DFT (r2SCAN) predicts that the (10-11) surface plane of hexagonal NiSe (outermost layer half a plane of Ni, subsurface Se, from the bulk band edges) has an E_vac − E_CBM of 5.00 eV.
r2SCAN with HSE06 band edges gives nitrogen at the carbon position (N_{C}) in ordered Al2CSe0.5S0.5 [#82] (Wyckoff 2a (0, 0, 0), at the chemical potential limit that most favors the defect) a defect formation energy at mid-gap of -0.07 eV.
r2SCAN with HSE06 band edges predicts that Y on Zn's site in wurtzite ZnO [P63mc] (in the growth that favours it most) (remark: further charges may be stable) has a defect formation energy at the valence band maximum (q = +1) of -1.47 eV and a defect formation energy at the valence band maximum (q = 0) of 1.02 eV.
r2SCAN+rVV10 with HSE06 band edges predicts that In on Y's site in YSc2In3Se6 [C2/m] (in the growth that favours it most) (remark: further charges may be stable) has a defect formation energy at mid-gap of 0.02 eV.
r2SCAN+rVV10 predicts that ScPS4 [P21/c] has a repeat distance per layer in the bulk of 6.76 angstrom and a shortest distance between atoms in adjacent layers of 3.63 angstrom.
DFT (r2SCAN) gives the (100) surface plane of Sr2PdIrO6 [#12] (outermost layer Sr, subsurface O) an isotropic surface stress f (tensile positive) of -0.3 N/m.
r2SCAN with HSE06 band edges gives the silicon self-interstitial (Si_{i}) in Cu2SiS3 [#36] a transition level (0/2+) above Ev of 0.49 eV, a transition level (0/2+) below Ec of 1.90 eV, an acceptor level (-/0) above Ev of 1.33 eV, an acceptor level (-/0) below Ec of 1.06 eV, a double acceptor level (2-/-) above Ev of 1.76 eV and a double acceptor level (2-/-) below Ec of 0.63 eV.
hybrid DFT (HSE06) gives the hafnium–fluorine complex (Hf_{Si}–F_{O}) in alpha-quartz SiO2 [#154] a magnetic moment (q = +1) of 0 μ_B and a magnetic moment (q = -1) of 0 μ_B.
r2SCAN+rVV10 with HSE06 band edges gives zinc on the tellurium site (Zn_{Te}) in ordered Mg0.5Zn0.5Te [#122] an emission FWHM at room temperature for electron capture in charge state +1 of 0.43 eV.
DFT (r2SCAN) gives the (001) surface plane of GdFe2Si2 [#139] (outermost layer Si, subsurface 2 Fe and, on the other side, outermost layer Gd, subsurface Si) an average surface energy of the two slab faces of 1.95 J/m² and an average of the principal surface stresses (mean of both faces, tension positive) of 0.3 N/m.
r2SCAN+U predicts that the (11-1) surface plane of KMnF4·H2O [#15] (outermost layer H, subsurface K, from the bulk band edges) has an E_vac − E_CBM of 4.01 eV.
r2SCAN+rVV10 gives a neutral Mo vacancy in MoSeS [P-6m2] (site 1d at 1/3 2/3 0.5, Mo-rich) an energy of formation with atoms fixed at their unrelaxed positions of 6.29 eV and a variation of the total magnetic moment of 4 μ_B.